DFT results

reaction Cu(hfac)(cod)* → Cu(cod)* + hfac* on Al-terminated θ-CuAl2(001) precovered with 3.8 C2H5 per nm², 1.83 nm² cell, cod: 1,5-cyclooctadiene, hfac: hexafluoroacetylacetonate; harmonic transition-state theory on rev-vdW-DF2 (remark: this method missed its lab check on clean surfaces' barriers; the layer rearranges into a higher form than its reference, and a lower one may exist; may be too fast, as any rise to the separated fragments isn't counted); log10 of the reaction probability per collision from the gas (300 °C, if the layer doesn't block it): 0.0
surface step RhCl(CO)(ads) → RhCl(ads) + CO(ads) on Al/Rh-terminated RhAl(110) with a preadsorbed Cl coverage of 4.0 nm⁻², surface cell area 1.01 nm²; RPBE//rev-vdW-DF2 (remark: this method puts whole depositions too far uphill; the layer rearranges into a higher form than its reference, and a lower one may exist); reaction energy (each species adsorbed separately): 0.47 eV
initial complex of MoOF₄ with Zn(C₂H₅)₂ on the gas-phase ligand-exchange pathway to MoO(C₂H₅)F₃ + Zn(C₂H₅)F, spin multiplicity 1; PW6B95-D3(BJ)//ωB97X-D3(BJ) (remark: not checked against measurements); enthalpy at 298 K relative to the separated reactants: -28.6 kJ/mol
O-exchanged, initially bare ZrN(100) (2.4 N nm⁻² replaced), reaction N(surface) + 1/2 O2(g) → O(surface) + 1/2 N2(g), 0.84 nm² surface cell; rev-vdW-DF2//r²SCAN+rVV10 (remark: not checked against measurements); mean reaction energy (from zero up to this coverage): -1.91 eV